## SrAlGeH in P3m1
HSE06 hybrid DFT results
theoretical energy band gap: 1.2 eV

## Cu2In2TeS3 in C2
the study of doping limits (r2SCAN, against HSE06's band edges) results
CBM energy minus n-type Fermi-level pinning energy: -0.15 eV
p-type pinning level E_pin − E_VBM: -0.12 eV

## Tc2Ge in I4/mmm
r2SCAN meta-GGA results
total magnetic moment per atom: 0.0 Bohr magnetons per atom

## Ag16BiIn15Se16S16 in C2
HSEsol results
formation energy from the elements: -0.5 eV atom⁻¹

## BaGa2As2O7 in R32
HSE06 hybrid DFT results
formation energy from the elements: -1.9 eV atom⁻¹

## PbMgCdO4 in P4122
HSE06 hybrid DFT results
theoretical direct band gap: 2.14 eV

## Ni2Ga3 in P-3m1
r2SCAN+rVV10 results
formation energy from the elements: -0.4 eV atom⁻¹

## ZrTa2C2 in R-3m
r2SCAN meta-GGA results
mass density: 11.73 g/cm^3
formation energy with respect to competing phases: -9 meV/atom
cohesive energy Ec: 8.20 eV atom⁻¹
density of states at the Fermi energy: 0.19 per eV per atom

## YTa3N6 in Ia-3
r2SCAN meta-GGA results
shear modulus G: 95 GPa
Young's modulus E: 248 GPa

## MnFe14Rh in Cmmm
r2SCAN meta-GGA results
mean atomic volume: 12 A^3/atom

## Y27GeB53 in P-6m2
r2SCAN meta-GGA results
formation energy from the elements: -0.6 eV atom⁻¹

## CuGa3As2Te2 in P-4m2
HSE06 hybrid DFT results
theoretical energy band gap: 0.9 eV